When Y replacing a host Hf atom at the head-to-tail 90° domain wall lying in the (011) plane of orthorhombic Hf0.5Zr0.5O2 (Pca2_1, No. 29) (a twin that exchanges b and c, by the operation (a,c,b), cations ordered in planes that alternate along a, charge -1, defect at (0, 0, 0) of the non-polar parent's cell, one defect per 75 Å² of wall) is calculated with r2SCAN+rVV10, the minimum Y bond length at the lowest-energy domain-wall site is 2.15 Å, the QB(Y), lowest-energy site at the wall is 2.25 e, the shortest Y bond length in the preferred domain is 2.15 Å and the QTAIM (Bader) net charge of Y in its favored domain is 2.24 e.